{"compound": "NpK2O2Cl4", "space_group": "C2/m, #12", "method": "r2SCAN+U", "magnitude of the Np spin magnetic moment with spin-orbit coupling [μB]": 0.74, "net μ_spin (SOC) [μB per formula unit]": 0.92}